At the HSE06 + one-dimensional multiphonon theory level, the C_{O}–H_{i} pair in alpha-Al2O3 (R-3c) (total spin moment of 1 μB in the -2 charge state and 0 μB in the -3 charge state) (remark: one charge is never the lowest (negative U); the pair isn't bound at some charges; the carrier changes its orbital on the way; from an extrapolated curve; other routes probably dominate; such values missed their lab check badly, and real capture can be far faster) shows a σp(T = 300 K) for direct multiphonon capture of a hole at a defect of charge -3 of 5.4e-24 cm², a σp(T = 150 K) for direct multiphonon capture of a hole at a defect of charge -3 of 1.4e-24 cm², a σp(T = 450 K) for direct multiphonon capture of a hole at a defect of charge -3 of 4.6e-23 cm², a hole capture coefficient Cp at 300 K by direct multiphonon capture, initial charge state -3 of 4.3e-17 cm³/s and an apparent activation energy Eσ for hole capture at charge -3, from the cross-section near 300 K of 0.11 eV.
According to r2SCAN + one-dimensional multiphonon theory with HSE06 coupling, the Ge_{Si}–Se_{Si} pair in diamond cubic Si (Fd-3m) (total spin moment of 0 μB in the +2 charge state and 1 μB in the +1 charge state) (remark: other routes probably dominate; such values missed their lab check badly, and real capture can be far faster) has a σp(T = 300 K) for direct multiphonon capture of a hole at a defect of charge +1 of 2.4e-21 cm².
According to HSE06 + one-dimensional multiphonon theory, the Zn_{Al}–V_{N} pair in wurtzite AlN (total spin moment of 0 μB in the 0 charge state and 1 μB in the -1 charge state) (remark: such values missed their lab check badly, and real capture can be far faster) has a direct non-radiative multiphonon capture cross-section for electrons at 300 K, defect initially in charge state 0 of 1.3e-15 cm², a direct non-radiative multiphonon capture cross-section for electrons at 150 K, defect initially in charge state 0 of 2e-15 cm², a direct non-radiative multiphonon capture cross-section for electrons at 450 K, defect initially in charge state 0 of 9.3e-16 cm², an electron capture coefficient Cn at 300 K by direct multiphonon capture, initial charge state 0 of 2.7e-08 cm³/s and an activation energy of the electron capture cross-section near 300 K, charge state 0 of -0.02 eV.
According to r2SCAN + one-dimensional multiphonon theory with HSE06 coupling, Al on Ga's site next to interstitial O in InGaZnO4 (P2/m) (with its cations ordered, net spin 1 μB at charge +1 and 0 μB at charge 0) (remark: one charge would lose its carrier to a band; from an extrapolated curve; such values missed their lab check badly, and real capture can be far faster) has a σp(T = 300 K) for direct multiphonon capture of a hole at a defect of charge 0 of 7.6e-21 cm².
At the r2SCAN + one-dimensional multiphonon theory with HSE06 coupling level, a F_{i} center in bixbyite In2O3 (total spin moment of 1 μB in the 0 charge state and 0 μB in the -1 charge state) (remark: one vibration describes it poorly; the host also self-traps holes; from an extrapolated curve; near or past the s-wave limit, so it only shows fast capture; such values missed their lab check badly, and real capture can be far faster) shows a σp(T = 300 K) for direct multiphonon capture of a hole at a defect of charge -1 of 7.2e-15 cm².
According to r2SCAN + one-dimensional multiphonon theory with HSE06 coupling, the V_{Ga}–H_{i} pair in monoclinic Ga2O3 (Ga site, CN = 4 (O), d_avg = 1.84 Å, M = 1 μB (q = +1), 2 μB (q = 0), metastable at q = +1) (remark: may be a broken-symmetry spin state; one charge is never the lowest (negative U); the spin is unsure; the host also self-traps holes; from an extrapolated curve; other routes probably dominate; such values missed their lab check badly, and real capture can be far faster) has a σp(T = 300 K) for direct multiphonon capture of a hole at a defect of charge 0 of 4.2e-20 cm².
According to HSE06 + one-dimensional multiphonon theory, Ga on As's site in zinc-blende GaAs (F-43m) (net spin 1 μB at charge -1 and 0 μB at charge -2) (remark: such values missed their lab check badly, and real capture can be far faster) has a direct non-radiative multiphonon capture cross-section for electrons at 300 K, defect initially in charge state -1 of 5.2e-19 cm², a direct non-radiative multiphonon capture cross-section for electrons at 150 K, defect initially in charge state -1 of 4.7e-20 cm², a direct non-radiative multiphonon capture cross-section for electrons at 450 K, defect initially in charge state -1 of 1.4e-18 cm², an electron capture coefficient Cn at 300 K by direct multiphonon capture, initial charge state -1 of 2.5e-11 cm³/s and an activation energy of the electron capture cross-section near 300 K, charge state -1 of 0.07 eV.
At the r2SCAN + one-dimensional multiphonon theory with HSE06 coupling level, Fe on Y's site in cubic Y2O3 (Ia-3) (on the Y site with 6 O neighbours at a mean 2.28 Å, net spin 4 μB at charge -1 and 3 μB at charge -2, in a metastable form at charge -1) (remark: a real capture probably passes through an excited state; such values missed their lab check badly, and real capture can be far faster) shows a direct non-radiative multiphonon capture cross-section for electrons at 300 K, defect initially in charge state -1 of 2.3e-19 cm².
According to HSE06 + one-dimensional multiphonon theory, the W_{Hf}–H_{i} pair in m-HfO2 (total spin moment of 1 μB in the -2 charge state and 0 μB in the -3 charge state) (remark: such values missed their lab check badly, and real capture can be far faster) has a direct non-radiative multiphonon capture cross-section for electrons at 300 K, defect initially in charge state -2 of 4.7e-19 cm², a direct non-radiative multiphonon capture cross-section for electrons at 150 K, defect initially in charge state -2 of 2.9e-20 cm², a direct non-radiative multiphonon capture cross-section for electrons at 450 K, defect initially in charge state -2 of 1.7e-18 cm², an electron capture coefficient Cn at 300 K by direct multiphonon capture, initial charge state -2 of 4.4e-12 cm³/s and an activation energy of the electron capture cross-section near 300 K, charge state -2 of 0.09 eV.
At the HISS + one-dimensional multiphonon theory with HSE06 coupling level, an O_{i} center in hexagonal La2O3 (total spin moment of 1 μB in the -1 charge state and 0 μB in the -2 charge state) (remark: one charge is never the lowest (negative U); the carrier changes its orbital on the way; the host also self-traps holes; from an extrapolated curve; depends on where the coupling is taken; such values missed their lab check badly, and real capture can be far faster) shows a σp(T = 300 K) for direct multiphonon capture of a hole at a defect of charge -2 of 1.1e-15 cm².
According to HSE06 + one-dimensional multiphonon theory, the S_{O}–H_{i} pair in alpha-quartz SiO2 (P3221) (total spin moment of 0 μB in the +1 charge state and 1 μB in the 0 charge state, with a metastable structure in the 0 charge state) (remark: one charge is never the lowest (negative U); one vibration describes it poorly; from an extrapolated curve; such values missed their lab check badly, and real capture can be far faster) has a direct non-radiative multiphonon capture cross-section for electrons at 300 K, defect initially in charge state +1 of 3.4e-14 cm², a direct non-radiative multiphonon capture cross-section for electrons at 150 K, defect initially in charge state +1 of 6.9e-14 cm², a direct non-radiative multiphonon capture cross-section for electrons at 450 K, defect initially in charge state +1 of 2.2e-14 cm², an electron capture coefficient Cn at 300 K by direct multiphonon capture, initial charge state +1 of 5.7e-07 cm³/s and an activation energy of the electron capture cross-section near 300 K, charge state +1 of -0.03 eV.
According to r2SCAN + one-dimensional multiphonon theory with HSE06 coupling, a C_{O} center in monoclinic ZrO2 (P21/c) (O site, CN = 3 (Zr), d_avg = 2.09 Å, M = 1 μB (q = +1), 0 μB (q = 0), metastable at q = 0) (remark: one charge is never the lowest (negative U); other routes probably dominate; depends on where the coupling is taken; such values missed their lab check badly, and real capture can be far faster) has a direct non-radiative multiphonon capture cross-section for electrons at 300 K, defect initially in charge state +1 of 2.8e-16 cm².
According to DD-r2SCAN + one-dimensional multiphonon theory with HSE06 coupling, B on Ga's site next to a vacancy of N in wurtzite GaN (P63mc) (net spin 0 μB at charge +3 and 1 μB at charge +2) (remark: one charge is never the lowest (negative U); the repulsion is overstated; such values missed their lab check badly, and real capture can be far faster) has a σp(T = 300 K) for direct multiphonon capture of a hole at a defect of charge +2 of 6.3e-20 cm².
At the HSE06 + one-dimensional multiphonon theory level, a V_{Te} center in cubic ZnTe (total spin moment of 0 μB in the +2 charge state and 1 μB in the +1 charge state) (remark: one charge is never the lowest (negative U); one vibration describes it poorly; such values missed their lab check badly, and real capture can be far faster) shows a σp(T = 300 K) for direct multiphonon capture of a hole at a defect of charge +1 of 5.9e-18 cm², a σp(T = 150 K) for direct multiphonon capture of a hole at a defect of charge +1 of 1.2e-19 cm², a σp(T = 450 K) for direct multiphonon capture of a hole at a defect of charge +1 of 2.4e-17 cm², a hole capture coefficient Cp at 300 K by direct multiphonon capture, initial charge state +1 of 8.1e-11 cm³/s and an apparent activation energy Eσ for hole capture at charge +1, from the cross-section near 300 K of 0.11 eV.
According to r2SCAN + one-dimensional multiphonon theory with HSE06 coupling, the As_{Si}–P_{C} pair in 4H-SiC (P63mc) (C at the h site, Si at the k site, total moment 0 μB for q = +2 and 1 μB for q = +1, metastable geometry for q = +2) (remark: the same atoms are lower as another defect; one charge is never the lowest (negative U); the pair isn't bound at some charges; from an extrapolated curve; near or past the s-wave limit, so it only shows fast capture; such values missed their lab check badly, and real capture can be far faster) has a direct non-radiative multiphonon capture cross-section for electrons at 300 K, defect initially in charge state +2 of 1e-12 cm².
At the HISS + one-dimensional multiphonon theory with HSE06 coupling level, a Sb_{Hf} center in ZrHfO4 (Pc) (total spin moment of 1 μB in the 0 charge state and 0 μB in the -1 charge state) (remark: one charge is never the lowest (negative U); such values missed their lab check badly, and real capture can be far faster) shows a direct non-radiative multiphonon capture cross-section for electrons at 300 K, defect initially in charge state 0 of 3.6e-21 cm².